Calculated properties

HfVS2Se2 (P-3m1) was studied in rVV10, where its magnetization M equals 0.17 μB/atom.

Within r2SCAN+rVV10, tetragonal RhNi3Cu4 (I4/mmm) (external pressure of 20 GPa) is found to have a DOS near EF (about ±0.2 eV) of 1.102 states/eV per atom, a DOS spin polarization near EF of -66.12 % and a highest spin magnetic moment among all atomic sites of 0.605 Bohr magnetons.

orthorhombic Ta2WCo5 (Pmmm) was studied in PBEsol, where its E_f equals -0.12 eV per atom.

monoclinic C8H10S4 (P21) was studied in PBE0, where its calculated lowest direct bandgap equals 3.906 eV.